DFT results

r²SCAN+U gives β-U3O8 a vibrational free energy (50 K) of 54 meV/atom, a vibrational free energy (100 K) of 52 meV/atom, a vibrational free energy (200 K) of 40 meV/atom, a vibrational free energy (298 K) of 19 meV/atom, a vibrational free energy (600 K) of -84 meV/atom and a vibrational free energy (1000 K) of -276 meV/atom.
DFT-r2SCAN predicts that Mn5Si3-type Y5Si3 has a vibrational free energy (50 K) of 31 meV/atom, a vibrational free energy (100 K) of 27 meV/atom, a vibrational free energy (200 K) of 9 meV/atom, a vibrational free energy (298 K) of -21 meV/atom, a vibrational free energy (600 K) of -154 meV/atom and a vibrational free energy (1000 K) of -390 meV/atom.
DFT-r2SCAN predicts that Li2B3O4F3 in P212121, orthorhombic has a vibrational free energy (50 K) of 107 meV/atom, a vibrational free energy (100 K) of 105 meV/atom, a vibrational free energy (200 K) of 98 meV/atom, a vibrational free energy (298 K) of 86 meV/atom, a vibrational free energy (600 K) of 21 meV/atom and a vibrational free energy (1000 K) of -114 meV/atom.
r²SCAN+rVV10 predicts that MgMn2Te4 in Fd-3m, cubic has a vibrational free energy (50 K) of 23 meV/atom, a vibrational free energy (100 K) of 16 meV/atom, a vibrational free energy (200 K) of -10 meV/atom, a vibrational free energy (298 K) of -48 meV/atom, a vibrational free energy (600 K) of -207 meV/atom and a vibrational free energy (1000 K) of -478 meV/atom.
r²SCAN+rVV10 gives C8H10Mn3N8O10 in P21/c a vibrational free energy (50 K) of 168 meV/atom, a vibrational free energy (100 K) of 167 meV/atom, a vibrational free energy (200 K) of 160 meV/atom, a vibrational free energy (298 K) of 149 meV/atom, a vibrational free energy (600 K) of 90 meV/atom and a vibrational free energy (1000 K) of -31 meV/atom.
r²SCAN+U gives NiCoRhO4 in P4122, tetragonal a vibrational free energy (50 K) of 66 meV/atom, a vibrational free energy (100 K) of 65 meV/atom, a vibrational free energy (200 K) of 57 meV/atom, a vibrational free energy (298 K) of 42 meV/atom, a vibrational free energy (600 K) of -39 meV/atom and a vibrational free energy (1000 K) of -204 meV/atom.
r²SCAN+U predicts that quadruple perovskite DyCu3Fe4O12 has a vibrational free energy (50 K) of 67 meV/atom, a vibrational free energy (100 K) of 66 meV/atom, a vibrational free energy (200 K) of 58 meV/atom, a vibrational free energy (298 K) of 43 meV/atom, a vibrational free energy (600 K) of -40 meV/atom and a vibrational free energy (1000 K) of -204 meV/atom.
DFT-r2SCAN predicts that Zn3As2O6 in Pbam, orthorhombic has a vibrational free energy (50 K) of 62 meV/atom, a vibrational free energy (100 K) of 59 meV/atom, a vibrational free energy (200 K) of 47 meV/atom, a vibrational free energy (298 K) of 26 meV/atom, a vibrational free energy (600 K) of -73 meV/atom and a vibrational free energy (1000 K) of -260 meV/atom.
r²SCAN+U gives Fe2V(PO4)3 in C2/c, monoclinic a vibrational free energy (50 K) of 91 meV/atom, a vibrational free energy (100 K) of 90 meV/atom, a vibrational free energy (200 K) of 83 meV/atom, a vibrational free energy (298 K) of 69 meV/atom, a vibrational free energy (600 K) of -2 meV/atom and a vibrational free energy (1000 K) of -149 meV/atom.
DFT-r2SCAN predicts that MgTiIn2 in P4/mmm has a vibrational free energy (50 K) of 28 meV/atom, a vibrational free energy (100 K) of 24 meV/atom, a vibrational free energy (200 K) of 4 meV/atom, a vibrational free energy (298 K) of -27 meV/atom, a vibrational free energy (600 K) of -166 meV/atom and a vibrational free energy (1000 K) of -410 meV/atom.
r²SCAN+rVV10 gives SiSe2 in P21/c, monoclinic a vibrational free energy (50 K) of 39 meV/atom, a vibrational free energy (100 K) of 34 meV/atom, a vibrational free energy (200 K) of 14 meV/atom, a vibrational free energy (298 K) of -15 meV/atom, a vibrational free energy (600 K) of -147 meV/atom and a vibrational free energy (1000 K) of -381 meV/atom.
DFT-r2SCAN predicts that PtIn6Ga2O8 in Fm-3m, cubic has a vibrational free energy (50 K) of 52 meV/atom, a vibrational free energy (100 K) of 50 meV/atom, a vibrational free energy (200 K) of 38 meV/atom, a vibrational free energy (298 K) of 17 meV/atom, a vibrational free energy (600 K) of -86 meV/atom and a vibrational free energy (1000 K) of -280 meV/atom.
r²SCAN+rVV10 gives Ba2CuAsO in P21/m, monoclinic a vibrational free energy (50 K) of 26 meV/atom, a vibrational free energy (100 K) of 21 meV/atom, a vibrational free energy (200 K) of -3 meV/atom, a vibrational free energy (298 K) of -37 meV/atom, a vibrational free energy (600 K) of -186 meV/atom and a vibrational free energy (1000 K) of -444 meV/atom.
r²SCAN+U+rVV10 predicts that Tl2VBr2Cl4 in C2/m, monoclinic has a vibrational free energy (50 K) of 22 meV/atom, a vibrational free energy (100 K) of 13 meV/atom, a vibrational free energy (200 K) of -17 meV/atom, a vibrational free energy (298 K) of -58 meV/atom, a vibrational free energy (600 K) of -228 meV/atom and a vibrational free energy (1000 K) of -514 meV/atom.
DFT-r2SCAN gives YZnSn2 in P4/nmm, tetragonal a vibrational free energy (50 K) of 20 meV/atom, a vibrational free energy (100 K) of 13 meV/atom, a vibrational free energy (200 K) of -15 meV/atom, a vibrational free energy (298 K) of -54 meV/atom, a vibrational free energy (600 K) of -220 meV/atom and a vibrational free energy (1000 K) of -499 meV/atom.
r²SCAN+rVV10 predicts that HfTeSe in C2/m, monoclinic has a vibrational free energy (50 K) of 22 meV/atom, a vibrational free energy (100 K) of 16 meV/atom, a vibrational free energy (200 K) of -10 meV/atom, a vibrational free energy (298 K) of -47 meV/atom, a vibrational free energy (600 K) of -204 meV/atom and a vibrational free energy (1000 K) of -473 meV/atom.
DFT-r2SCAN gives RbCuC2 in P42/mmc, tetragonal a vibrational free energy (50 K) of 67 meV/atom, a vibrational free energy (100 K) of 62 meV/atom, a vibrational free energy (200 K) of 41 meV/atom, a vibrational free energy (298 K) of 11 meV/atom, a vibrational free energy (600 K) of -116 meV/atom and a vibrational free energy (1000 K) of -339 meV/atom.
DFT-r2SCAN predicts that CuMnCr4Se8 in F-43m, cubic has a vibrational free energy (50 K) of 31 meV/atom, a vibrational free energy (100 K) of 28 meV/atom, a vibrational free energy (200 K) of 10 meV/atom, a vibrational free energy (298 K) of -19 meV/atom, a vibrational free energy (600 K) of -151 meV/atom and a vibrational free energy (1000 K) of -385 meV/atom.
r²SCAN+U predicts that BiMnWO6 in Cc, monoclinic has a vibrational free energy (50 K) of 63 meV/atom, a vibrational free energy (100 K) of 61 meV/atom, a vibrational free energy (200 K) of 50 meV/atom, a vibrational free energy (298 K) of 31 meV/atom, a vibrational free energy (600 K) of -64 meV/atom and a vibrational free energy (1000 K) of -244 meV/atom.
DFT-r2SCAN gives YFeSi in P4/nmm a vibrational free energy (50 K) of 37 meV/atom, a vibrational free energy (100 K) of 35 meV/atom, a vibrational free energy (200 K) of 20 meV/atom, a vibrational free energy (298 K) of -6 meV/atom, a vibrational free energy (600 K) of -125 meV/atom and a vibrational free energy (1000 K) of -343 meV/atom.
DFT-r2SCAN predicts that Y3Sc2Ga3O12 garnet has a vibrational free energy (50 K) of 67 meV/atom, a vibrational free energy (100 K) of 66 meV/atom, a vibrational free energy (200 K) of 58 meV/atom, a vibrational free energy (298 K) of 43 meV/atom, a vibrational free energy (600 K) of -39 meV/atom and a vibrational free energy (1000 K) of -204 meV/atom.
DFT-r2SCAN predicts that Sn2O(CN2) in Pccn has a vibrational free energy (50 K) of 79 meV/atom, a vibrational free energy (100 K) of 76 meV/atom, a vibrational free energy (200 K) of 61 meV/atom, a vibrational free energy (298 K) of 39 meV/atom, a vibrational free energy (600 K) of -64 meV/atom and a vibrational free energy (1000 K) of -254 meV/atom.
DFT-r2SCAN gives TbPO4 in I41/amd, tetragonal a vibrational free energy (50 K) of 89 meV/atom, a vibrational free energy (100 K) of 88 meV/atom, a vibrational free energy (200 K) of 80 meV/atom, a vibrational free energy (298 K) of 66 meV/atom, a vibrational free energy (600 K) of -8 meV/atom and a vibrational free energy (1000 K) of -158 meV/atom.
DFT-r2SCAN gives Ca2TiSnSi2O10 in P-1, triclinic a vibrational free energy (50 K) of 80 meV/atom, a vibrational free energy (100 K) of 79 meV/atom, a vibrational free energy (200 K) of 72 meV/atom, a vibrational free energy (298 K) of 58 meV/atom, a vibrational free energy (600 K) of -18 meV/atom and a vibrational free energy (1000 K) of -172 meV/atom.
DFT-r2SCAN predicts that TiSi2O6 in C2/c, monoclinic has a vibrational free energy (50 K) of 96 meV/atom, a vibrational free energy (100 K) of 95 meV/atom, a vibrational free energy (200 K) of 90 meV/atom, a vibrational free energy (298 K) of 78 meV/atom, a vibrational free energy (600 K) of 14 meV/atom and a vibrational free energy (1000 K) of -122 meV/atom.
r²SCAN+U predicts that WPO5 in P212121, orthorhombic has a vibrational free energy (50 K) of 88 meV/atom, a vibrational free energy (100 K) of 87 meV/atom, a vibrational free energy (200 K) of 79 meV/atom, a vibrational free energy (298 K) of 65 meV/atom, a vibrational free energy (600 K) of -10 meV/atom and a vibrational free energy (1000 K) of -161 meV/atom.
r²SCAN+rVV10 gives BaAu2GeS4 in I222, orthorhombic a vibrational free energy (50 K) of 32 meV/atom, a vibrational free energy (100 K) of 26 meV/atom, a vibrational free energy (200 K) of 2 meV/atom, a vibrational free energy (298 K) of -32 meV/atom, a vibrational free energy (600 K) of -177 meV/atom and a vibrational free energy (1000 K) of -429 meV/atom.
DFT-r2SCAN predicts that Cu2(OH)3Cl in Pnma, orthorhombic has a vibrational free energy (50 K) of 141 meV/atom, a vibrational free energy (100 K) of 140 meV/atom, a vibrational free energy (200 K) of 131 meV/atom, a vibrational free energy (298 K) of 117 meV/atom, a vibrational free energy (600 K) of 42 meV/atom and a vibrational free energy (1000 K) of -104 meV/atom.
r²SCAN+rVV10 gives BaSb2F12 in P-1 a vibrational free energy (50 K) of 55 meV/atom, a vibrational free energy (100 K) of 52 meV/atom, a vibrational free energy (200 K) of 38 meV/atom, a vibrational free energy (298 K) of 15 meV/atom, a vibrational free energy (600 K) of -91 meV/atom and a vibrational free energy (1000 K) of -290 meV/atom.
r²SCAN+U gives CaMnP2O7 in P-1, triclinic a vibrational free energy (50 K) of 89 meV/atom, a vibrational free energy (100 K) of 88 meV/atom, a vibrational free energy (200 K) of 80 meV/atom, a vibrational free energy (298 K) of 65 meV/atom, a vibrational free energy (600 K) of -11 meV/atom and a vibrational free energy (1000 K) of -163 meV/atom.
DFT-r2SCAN predicts that HoMn6Sn6 in P6/mmm, hexagonal has a vibrational free energy (50 K) of 25 meV/atom, a vibrational free energy (100 K) of 20 meV/atom, a vibrational free energy (200 K) of -3 meV/atom, a vibrational free energy (298 K) of -37 meV/atom, a vibrational free energy (600 K) of -185 meV/atom and a vibrational free energy (1000 K) of -441 meV/atom.
r²SCAN+rVV10 gives Ca5MnSe6 in C2/m a vibrational free energy (50 K) of 27 meV/atom, a vibrational free energy (100 K) of 23 meV/atom, a vibrational free energy (200 K) of 3 meV/atom, a vibrational free energy (298 K) of -29 meV/atom, a vibrational free energy (600 K) of -169 meV/atom and a vibrational free energy (1000 K) of -415 meV/atom.